Formula & Case & Theory & Remark & Binding energy (positive if bound) relative to interstitial H 5.0 Å into the Al0.25Ga0.75N (Fermi level at the VBM of Al0.25Ga0.75N) [eV] & Binding energy (positive if bound) relative to interstitial H 5.0 Å into the Al0.25Ga0.75N (Fermi level at mid-gap of Al0.25Ga0.75N) [eV] & Binding energy (positive if bound) relative to interstitial H 5.0 Å into the Al0.25Ga0.75N (Fermi level at the CBM of Al0.25Ga0.75N) [eV] \\
\hline
an N dangling bond (backed by two Ga and one Al) with added H near the interface of Al2O3 on Al0.25Ga0.75N(0001) & 1.3 Å into the Al0.25Ga0.75N from interface 2, the N face, (000-1), of Al0.25Ga0.75N against Al2O3 & r²SCAN & one site in one model; a lower structure may be missing; not checked against measurements & 2.24 & 3.28 & 2.09 \\